Computed values

MgLi in R-3m was studied in r²SCAN, where its computed band gap equals 0.00 eV.